Computed values

DFT-HSE06 predicts that a Mg(Zr)-N(O) pair in baddeleyite (ZrO2) (charge state +2, total spin 1/2, O site with CN = 3 (avg. O–Zr 2.09 Å), point group ≈ C1) has a net unpaired spin on all magnesium atoms combined of 0.02 electrons, a net unpaired spin on all nitrogen atoms combined of 0.56 electrons, a net unpaired spin on all oxygen atoms combined of 0.37 electrons and a net unpaired spin on all zirconium atoms combined of 0.05 electrons.
r2SCAN on HSE06 geometries gives vanadium substituting for magnesium in MgO (charge: 0 e, spin state: S = 3/2, approximate point group: m-3m (O_h)) a net unpaired spin on all magnesium atoms combined of 0.04 electrons, a net unpaired spin on all oxygen atoms combined of 0.30 electrons and a net unpaired spin on all vanadium atoms combined of 2.65 electrons.